First-principles data

O on C's site next to a vacancy of Si in 4H-SiC [P63mc] (4H polytype, charge -1, spin 1/2, on the hexagonal site of C and the quasi-cubic site of Si, about C1 symmetry, nucleus: Si with 4 C at 1.83 to 1.90 Å, 1.83 Å from the atom with the most spin) was studied in DD-PBE0 on HSE06 geometries, where its spin density integrated over the atom's Voronoi cell equals 0.010 electrons.
Within DD-PBE0 on HSE06 geometries, the hydrogen-hydrogen pair (H_i–H_i) in beta-silicon nitride (charge -1, spin 1/2, about Cs symmetry, nucleus: Si with 4 N at 1.74 to 1.85 Å, with the most spin, mean of 2 alike) (remark: this charge is never the stable one) is found to have a spin density integrated over the atom's Voronoi cell of 0.244 electrons.